Simulation summary

Crystal, Symmetry, Case, Theory, Remark, Result
In1 S1 Sb1 Sn1 (11-20), No. 160, d_slab = 7.1 Å, HLE16, -, electron affinity 4.66 eV
Mn1 Ni2 W1 (100), No. 139, d_slab = 7.1 Å, HSE06 hybrid DFT, -, total magnetic moment per atom 0.72 μ_B/atom
Cd3Zn3S4Se2, Cm, -, r2SCAN meta-GGA, -, enthalpy of formation -0.86 eV per atom
Pt1 Te2 Ti6, No. 189, -, PET-MAD-S 1.6 (machine-learned potential), -, volume 18.1 Å3/atom
In2B2PAs3, Cm, "neutral B vacancy (site 1 of 2), 32-atom cell, from the pure elements", vdW-DF-cx, doubtful: it includes the strain energy of another functional's geometry, E_form -1.52 eV
CaIn2Ga2, I4/mmm, "neutral Ca interstitial, 25-atom cell, from the pure elements", r2SCAN meta-GGA, -, E_form 1.61 eV
Al1 Au2 Ca2 (100), No. 15, d_slab = 9.8 Å, HSE06 hybrid DFT, -, theoretical band-gap energy 0.00 eV
Cd2 Cu1 In1 Se4 (010), No. 8, d_slab = 8.4 Å, HSE06 hybrid DFT, -, valence band maximum below the vacuum level 5.74 eV
Ge1 Nb1 Ni1 (100), No. 62, d_slab = 12.5 Å, r2SCAN meta-GGA, -, DOS near EF (about ±0.2 eV) 0.812 states/eV per atom
Ga5 In2 P3 Sb4, No. 160, -, GAM, -, bulk modulus B0 46 GPa
Ba1 S3 Te1, No. 62, -, HSE06 hybrid DFT, -, theoretical Eg^dir 3.004 eV
YTi2Pd9, P4/mmm, "Pt substituting for Pd (site 4 of 4), 1 in 18", HSE06 hybrid DFT, -, DOS near EF (about ±0.4 eV) 0.156 states/eV per atom
Br1 In1 S2 Sn1, No. 11, "isolated sheet, number of layers: 2", MS0, -, theoretical band-gap energy 1.80 eV
Ir3 Sn7, No. 229, "iron atom occupying an iridium lattice site (FeIr), substitution level 1/12", r2SCAN meta-GGA, -, unit-cell edge length a 9.408 Å; mean dopant-site bond length (CN = 9) 2.724 Å; volumetric strain based on volume per atom -0.704 %
Mo2 Nb1 W1, No. 216, -, BEEF-vdW, doubtful, DOS near EF (about ±0.4 eV) 0.523 states/eV per atom
Ca1 Hg1 P2 Sr1, No. 36, -, r2SCAN meta-GGA, -, unit-cell edge length a 4.261 Å; unit-cell parameter b 16.84 Å; cell parameter along the c axis 6.928 Å